First-principles data

According to HSE, neutral antisite In on the Pd sublattice (site 4 of 5) in InMgPd14 [P4/mmm, tetragonal] (supercell size: 32 atoms, reference: pure elements) (remark: doubtful: it includes the strain energy of another functional's geometry) has a formation enthalpy of -1.03 eV. According to HSE, the (11-20) HgMgS2 surface [R-3m, rhombohedral] (film 5.9 angstroms in thickness) has a computed minimum vertical band gap of 2.909 eV. At the GGA-PBEsol level, the (101) surface of Ti3Mo2Co [P4/mmm] (11.6 Å film) shows a D(E) averaged from about 0.2 eV below to about 0.2 eV above E_F of 1.169 states/eV per atom and a maximum local spin moment of 0.000 Bohr magnetons. According to LDA+U, a substitutional Co impurity at the Ni site in Li2NiO3 [C2/m, monoclinic] (1 out of 12) has a net spin magnetic moment per cell of 1 Bohr magnetons and a maximum local spin moment of 0.885 Bohr magnetons. At the HISS level, the (11-20) surface of SnGe4Se4Te [R3m] (6.0 Å film) shows an electron affinity of 4.15 eV. According to N12-SX, the (0 1 0) iridium sesquisulfide surface [Pbcn, orthorhombic] (film 9.0 angstroms in thickness) has an electron affinity of 4.95 eV. At the r2SCAN+SOC level, Ba2MgSr [P4/mmm, tetragonal] shows a D(E) averaged from about 0.4 eV below to about 0.4 eV above E_F of 1.190 states/eV per atom. At the GGA-PBEsol level, the (010) surface of Ga3Al2P2Sb3 [Cm] (6.2 Å film) shows a work function Φ of 4.99 eV. According to HSE, Sb substituting for S in K2WO3S [P-1] (1 in 4) has a computed max. energy gap near E_F of 1.627 eV, a computed E_gap (HOMO-LUMO) of 1.332 eV, a net spin magnetic moment per cell of 1 Bohr magnetons and a maximum local spin moment of 0.354 Bohr magnetons. According to GGA-PBEsol, the (0 0 1) AlNi8 surface [I4/mmm, tetragonal] (film 3.5 angstroms in thickness) has a specific surface energy of 2.57 J/m². At the r2SCAN+D3(BJ) level, Pt2Se6Zr [P-3m1, trigonal] shows a unit-cell edge length a of 3.738 angstrom and a c-axis lattice parameter of 16.73 angstrom. According to optB88-vdW, the (0 0 1) Pd2Ti surface [I4/mmm, tetragonal] (film 4.3 angstroms in thickness) (remark: doubtful: it includes the strain energy of another functional's geometry) has a specific surface energy of 1.85 J/m². At the r²SCAN level, the (1 1 0) AuRuTa surface [I4mm, tetragonal] (film 9.3 angstroms in thickness) shows a work function Φ of 4.87 eV. At the EV93 level, a substitutional Ca impurity at the K site (12-fold site) in potassium μ-oxo-bis(pentachlororuthenate(IV)) [I4/mmm, tetragonal] (dopant: Ca, 12.5%) shows a net spin magnetic moment per cell of 0.998 Bohr magnetons and a maximum local spin moment of 0.265 Bohr magnetons. At the HSE level, LiCu3AgZn4 [Imm2] shows a D(E) averaged from about 0.4 eV below to about 0.4 eV above E_F of 0.229 states/eV per atom and an energy of mixing ΔE_mix (reference states: LiAg4Zn4 and LiCu4Zn4, both in space group I4/mmm) of 13.59 meV/atom. According to r2SCAN+rVV10, a substitutional Co impurity at the Cu site in copper(II) oxide [P42/mmc, tetragonal] (1 out of 16) has a substitution energy E_sub of -1.93 eV. According to TASK, a neutral Al vacancy in YSc2AlN4 [R-3m] (32-atom cell) (remark: doubtful: the moment doesn't fit the electron count, so bands are partly filled on this k-mesh) has a net spin magnetic moment per cell of 2.719 Bohr magnetons and a maximum local spin moment of 0.169 Bohr magnetons. According to r2SCAN+SOC, a substitutional Cd impurity at the Au site in AuY2Zn [P4/mmm, tetragonal] (1 out of 8) has a D(E) averaged from about 0.4 eV below to about 0.4 eV above E_F of 0.629 states/eV per atom. At the HSE level, the (1 1 1) L12 Ni3Pt surface [Pm-3m, cubic] (film 8.3 angstroms in thickness) (remark: doubtful) shows a work function Φ of 4.50 eV. According to r²SCAN, BaPb4S4Te [Imm2, orthorhombic] (remark: doubtful: the cell and its end members may not have kept one structure) has an energy of mixing ΔE_mix (reference states: BaPb4Te5 and BaPb4S5, both in space group Immm) of 14.22 meV/atom. According to r2SCAN+D3(BJ)-ATM, the (11-20) GaHf2N surface [R3m, rhombohedral] (film 7.9 angstroms in thickness) has a work function Φ of 3.36 eV. At the GGA-PBEsol level, the (100) surface of V5Cr [Cmmm] (10.4 Å film) shows a D(E) averaged from about 0.2 eV below to about 0.2 eV above E_F of 1.482 states/eV per atom. According to LDA, neutral antisite As on the Sb sublattice (site 4 of 4) in As2GaIn5Sb4 [P1, triclinic] (simulation box of 36 atoms) has a computed E_gap (HOMO-LUMO) of 0.000 eV. According to v2-sregTM, the (10-10) Al3Ge2Mg3Pt surface [P-62m, hexagonal] (film 17.5 angstroms in thickness) has a D(E) averaged from about 0.2 eV below to about 0.2 eV above E_F of 0.247 states/eV per atom. According to SevenNet-l3i5 (machine-learned potential), Hf2OZr [Pnna, orthorhombic] has an E_form of -1.34 eV/atom. At the LDA level, the (1 0 0) CaMnOS surface [Cmc21, orthorhombic] (film 9.4 angstroms in thickness) (remark: not the ground state) shows an IP of 3.64 eV. According to HISS, the (0 1 0) gadolinium monosilicide surface [Pnma, orthorhombic] (film 3.8 angstroms in thickness) has a computed band gap E_g of 0.20 eV. According to r²SCAN, Cu3Si [P63/mmc] has a unit-cell edge length a of 5.139 angstrom, a c-axis lattice parameter of 4.077 angstrom, a theoretical density of 7.792 g/cm³, an average nearest-neighbor distance of 2.514 angstrom and a shortest interatomic distance d_min of 2.514 angstrom. At the GGA-PBEsol level, the (11-20) InNZr2 surface [R-3m, rhombohedral] (film 4.9 angstroms in thickness) shows a work function Φ of 3.53 eV. According to GGA-PBEsol, Rh2Ni3 [Immm] has a magnetic moment per atom of 0.30 μ_B/atom. According to GGA-PBEsol, AsSbSr3 [Pmmn, orthorhombic] has an electron band mass of 0.42 m0. At the GGA-PBEsol level, neutral antisite Sc on the Pb sublattice in BiO6Pb2Sc [P21/c, monoclinic] (simulation box of 40 atoms) shows an average outward displacement of the defect's nearest neighbors of -0.279 angstrom and a maximum host-atom displacement of 0.559 angstrom.